Formula  System  Functional  Remark  Formation energy w.r.t. Ru(s) + CH₄(g) + H₂O(g) + H₂(g) [eV]
Ru(acac)(CO)/Ru(101̄5)  acac: acetylacetonate  optB88-vdW//rev-vdW-DF2  the same calculation in rev-vdW-DF2 missed its lab check  3.92